Simulation summary

compound; symmetry; method; result
SrMgPt2Ge2; P-3m1; r2SCAN; "R(450 nm) 37 %; R(550 nm) 56 %; R(633 nm) 62 %; R(650 nm) 61 %"
Sc4CuGaO; Cmcm, no. 63; r2SCAN; atomic volume 17.7 Å³ per atom